Q: What does DFT (r2SCAN) give for Sn<sub>6</sub>Co<sub>4</sub>Te<sub>3</sub>S<sub>3</sub> (R-3)?
A: The net moment is 0.00 μB/atom.

Task: estimate the DFT (r2SCAN) result for Zr5Ti2N6H2 (R-3m).
Answer: net moment 0.00 μB/atom

Task: estimate the DFT (r2SCAN) result for ZnAg<sub>2</sub>SiSe<sub>4</sub> (I-4).
Answer: net moment 0.00 μB/atom

Task: estimate the DFT (r2SCAN) result for Ti<sub>4</sub>ON<sub>4</sub> (I4/mmm).
Answer: net moment 0.00 μB/atom

Task: estimate the hybrid DFT (HSE06) result for Mg<sub>3</sub>Pb<sub>2</sub>Ca<sub>2</sub>Tl<sub>2</sub>Ge<sub>4</sub>S<sub>16</sub> (I-42d).
Answer: net moment 0.00 μB/atom

Q: What does r2SCAN+rVV10 give for PbSiF<sub>6</sub> (P2/c)?
A: The net moment is 0.00 μB/atom.

Task: estimate the DFT (r2SCAN) result for Ni3Pt (P63/mmc).
Answer: net moment 0.71 μB/atom
Experimentally, Ni0.75Pt0.25 (alloy) has a saturation moment per atom of 0.44 μB.

Task: estimate the DFT (r2SCAN) result for AgIrDy<sub>2</sub> (Fm-3m) (remark: 4f moments left out).
Answer: net moment 0.00 μB/atom

Task: estimate the r2SCAN+U result for Mo<sub>2</sub>V<sub>2</sub>O<sub>11</sub> (C2).
Answer: net moment 0.00 μB/atom

Task: estimate the r2SCAN+rVV10 result for K<sub>2</sub>Te<sub>3</sub> (Pnma).
Answer: net moment 0.00 μB/atom

Task: estimate the DFT (r2SCAN) result for Bi<sub>2</sub>Pb<sub>4</sub>Te (R-3m).
Answer: net moment 0.00 μB/atom

Task: estimate the DFT (r2SCAN) result for SnIn<sub>2</sub>Se<sub>3</sub> (P-3m1).
Answer: net moment 0.00 μB/atom